Hf-alloyed RP Sr4Ti3O10 (2 Ti → Hf per 2 f.u.), lowest arrangement found, stress-free, space group P21/c
functional: GGA-PBEsol
remark: not checked against measurements; the Ruddlesden-Popper cell can't hold tilts that may lower it
frequency of the lowest optical mode at Γ in the 34-atom cell without LO-TO splitting: 58 cm^-1
maximum optical phonon frequency at Γ (34-atom cell, LO–TO splitting neglected): 842 cm^-1

8-formula-unit SrZrO3 perovskite supercell with 1 In substituted for Zr and 1 F for O, lowest arrangement found, stress-free, space group P1
functional: GGA-PBEsol
remark: not checked against measurements
frequency of the lowest optical mode at Γ in the 40-atom cell without LO-TO splitting: 73 cm^-1
maximum optical phonon frequency at Γ (40-atom cell, LO–TO splitting neglected): 768 cm^-1